DFT results

Calculations on BaScPt (P4/nmm) with r2SCAN+rVV10 yield a bandwidth of hyperbolic dispersion of 0.00 eV and a ⟨ε_2^inter⟩ (800–2500 nm) of 25.
With DFT-r2SCAN, we obtain for intermetallic Mg₁₅Cu (P6̄m2) a shear modulus μ of 23.2 GPa, a tensile modulus of 58.9 GPa, a Poisson's ratio of 0.27, a calculated density of 2.07 g/cm^3, a K of 42.2 GPa and a universal anisotropy of 0.07.
With DFT-r2SCAN, we obtain for scandium rhodium boride (Sc₂Rh₆B) (Fm3̄m) a K_0 of 214 GPa.
Calculations on indium gallium vanadium fluoride (InGaVF₆) (P312) with GW (G0W0 from r2SCAN) yield a calculated band gap of 4.3 eV.
With DFT-r2SCAN, we obtain for intermetallic YRhIn₄Ga (P4/mmm) a stiffness coefficient c11 of 147 GPa, a stiffness coefficient c12 of 35.5 GPa, a stiffness coefficient c13 of 55.5 GPa, a stiffness coefficient c33 of 134 GPa, a stiffness coefficient c44 of 41.8 GPa and a stiffness coefficient c66 of 32.3 GPa.
With DFT-r2SCAN, we obtain for La6In5Sn (Cmmm) a minimum lanthanum–indium bond distance d_min of 3.38 Å and a minimum lanthanum–tin bond distance d_min of 3.40 Å.
Calculations on zirconium titanium nitride (ZrTi₅N₆) (C2/m) with DFT-r2SCAN yield an imaginary part of the interband dielectric function at 0.5 eV of 45, an imaginary part of the interband dielectric function at 0.75 eV of 13, an imaginary part of the interband dielectric function at 1 eV of 6.2, an imaginary part of the interband dielectric function at 1.25 eV of 3.9, an imaginary part of the interband dielectric function at 1.5 eV of 2.6 and an imaginary part of the interband dielectric function at 2 eV of 1.9.
With DFT-r2SCAN, we obtain for intermetallic Y₂Pt₃Al (P6₃/mmc) a ⟨q_Bader⟩(Y) of 1.71 e, a ⟨q_Bader⟩(Pt) of -1.68 e and a ⟨q_Bader⟩(Al) of 1.62 e.
Calculations on CoTi(PO4)2 (P1) with r2SCAN+U yield a ⟨q_Bader⟩(Co) of 1.52 e, a ⟨q_Bader⟩(Ti) of 2.48 e, a ⟨q_Bader⟩(P) of 3.90 e and a ⟨q_Bader⟩(O) of -1.48 e.
Calculations on ScNi2Al5 (I4/mmm) with DFT-r2SCAN yield a Fermi-level density of states of 0.37 per eV per atom.
With DFT-r2SCAN, we obtain for intermetallic Ba₃Mg₂Ag₂Au₄ (P3̄m1) a R at λ = 450 nm of 66 %, a R at λ = 550 nm of 63 %, a R at λ = 633 nm of 62 % and a R at λ = 650 nm of 62 %.
Calculations on potassium manganese tin chloride (K₃Mn₂SnCl₉) (P3̄m1) with r2SCAN+U+rVV10 yield a splitting between the top valence band and the next same-spin band of 1.08 eV.
Calculations on C₈H₆FKO₃ (P2₁/c) with r2SCAN+SOC yield a hole-band spin splitting of 0.00 meV, a coefficient α of the SOC-induced valence-band spin splitting of 0.00 eV Å, a conduction band spin-splitting energy of 0.00 meV and a spin-splitting strength α in the conduction band of 0.00 eV Å.
With DFT-r2SCAN, we obtain for Ac(SeO₄)Cl (C2/m) an energy above the convex hull of 4 meV atom⁻¹, a cohesion energy of 4.66 eV per atom, a calculated density of 4.92 g/cm^3 and a formation energy E_f calculated with spin–orbit coupling (SOC) of -1.979 eV per atom.
With DFT-r2SCAN, we obtain for Ca₂PbO₄ (calcium plumbate) (Pbam) an average atomic basin volume of calcium from Bader analysis of 11.9 Å3, an average atomic basin volume of lead from Bader analysis of 14.1 Å3 and an average atomic basin volume of oxygen from Bader analysis of 14.7 Å3.
Calculations on Cd₃(SeO₃)₂Cl₂ (C2/m) with DFT-r2SCAN yield a CBM effective mass of 0.70 mₑ.